DFT results

| compound | method | energy ΔE above the quartz-type phase [kJ/mol per T] |
|---|---|---|
| SiO2 with ATO topology at 295 K and 8 bar | PBE-D3(BJ) | 8.5 |